First-principles data

CsAg₅Bi₂ (P3m1) | PBEsol | average volume per atom 27.4 Å³/atom
Sr2YAgSe4 (P2/m) | r2SCAN | calculated bandgap 1.10 eV
KTl2InBr4 (P2/m) | HSE06 | calculated bandgap 2.49 eV
W₂IrCu (I4/mmm) | MACE-MPA-0 (machine-learned potential) | lowest optical phonon frequency at Γ (imaginary shown as negative) 95.97 cm^-1
RbAu₃S₂ (P3̄m1) | HSE06 | ΔH_f -0.53 eV atom⁻¹
Ti2RuZn (P4/mmm), +2% uniaxial strain along [001] | rev-vdW-DF2 | average volume per atom 14.9 Å³/atom
LiYSSe (R3m) | r2SCAN (remark: without LO-TO splitting) | highest optical phonon frequency at Γ 296 cm^-1
MgCu₂Zn (P4/mmm) | PBEsol | density of states N(E) averaged over approximately E_F ± 0.2 eV 0.262 states/eV per atom | orientationally averaged unscreened plasma frequency 8.863 eV | unscreened plasma energy in the basal plane 8.824 eV | intraband plasma frequency ω_p (E ∥ c) 8.938 eV | bulk resistivity × MFP, directional mean 7.760 10⁻¹⁶ Ω m² | ρ_0λ within the basal plane 7.731 10⁻¹⁶ Ω m²
CdAs₂PbO₆ (R3) | PBEsol | B_0 33 GPa
InAl2SbAs2 (Cm) | MN15-L | hole eff. mass (directional harmonic avg.) 0.230 m_e
W₂CoRh (Pmm2) | r2SCAN | average volume per atom 13.8 Å³/atom
Mg₄AuSn (I422) | PET-OMat-S (machine-learned potential) | lowest optical phonon frequency at Γ (imaginary shown as negative) 66.00 cm^-1
Li₄Sr₃Sn₂N₆ (C2/m) | PBEsol | average volume per atom 14.3 Å³/atom
CaSnWO₆ (P312) | HSE06 | lowest optical phonon frequency at Γ (imaginary shown as negative) 69.27 cm^-1
In₄BSb₅ (Imm2) | LDA | density of states N(E) averaged over approximately E_F ± 0.2 eV 0.056 states/eV per atom
ZrAu₅Sb (P4/mmm) | AM05 | average volume per atom 19.8 Å³/atom